Calculated properties

Within r2SCAN meta-GGA, a nanosheet of silicon monophosphide is found to have a mean nearest-neighbor separation of 2.262 Å, a thickness between the outermost atoms of 4.665 Å, an a-axis lattice constant of 3.520 Å, a length of lattice vector b of 20.47 Å and a mean bond length at the Si site for 4-fold coordination of 2.287 Å.

Within DFT (PBE), the (100) ordered Si$_{0.5}$Ge$_{0.5}$O$_{2}$ surface in P2$_{1}$, #4 (4.4 Å thick film) is found to have a mean nearest-neighbor separation of 1.670 Å, a slab thickness d between the centres of the outermost atoms of 2.516 Å and a min. internuclear distance of 1.631 Å.

Within r2SCAN meta-GGA, the (11-20) SrAgAs surface in P6$_{3}$/mmc, #194 (6.7 Å thick film) is found to have a mean nearest-neighbor separation of 2.752 Å, a slab thickness d between the centres of the outermost atoms of 4.852 Å and a min. internuclear distance of 2.533 Å.

Within DFT (PBEsol), the (10-10) NiZnSn$_{2}$ surface in P-3m1, #164 (3.6 Å thick film) is found to have a mean nearest-neighbor separation of 2.516 Å, a slab thickness d between the centres of the outermost atoms of 1.907 Å and a min. internuclear distance of 2.489 Å.